* MgO [Fm-3m], B on Mg's site next to N on O's site, charge -2, atom: Mg with 5 O at 2.06 to 2.15 Å, 1 N at 2.17 Å and 1 B at 2.51 Å, 2.2 Å from the defect: r2SCAN ΔSCF (remark: such values missed their lab check, which had only other elements; the frozen core may make Mg's shifts 10 to 20% too large) Mg 2p binding energy shift with respect to the pristine bulk -0.78 eV, initial-state contribution to the Mg 2p core-level shift relative to the perfect crystal -0.69 eV, core-hole screening component of the magnesium 2p XPS chemical shift vs. the defect-free crystal -0.09 eV
* corundum (Al₂O₃), C substitutional on O adjacent to a Mg substitutional on Al, charge +1, atom: Mg with 5 O at 1.88 to 2.16 Å and 1 C at 2.13 Å, part of the defect: HSE06 ΔSCF on r2SCAN geometries (remark: such values missed their lab check, which had only other elements; the frozen core may make Mg's shifts 10 to 20% too large) Mg 2p core-level binding energy shift relative to substitutional Mg on the Al site in charge state -1 1.04 eV
* zincblende GaP [F-43m, no. 216], Mg substitutional on Ga adjacent to a vacancy on the P sublattice, charge +2, atom: Mg with 3 P at 2.41 Å, part of the defect: HSE06 ΔSCF on r2SCAN geometries (remark: such values missed their lab check, which had only other elements; one k-point can split like atoms by about 0.3 eV; the frozen core may make Mg's shifts 10 to 20% too large) Mg 2p core-level binding energy shift relative to substitutional Mg on the Ga site in charge state -1 1.71 eV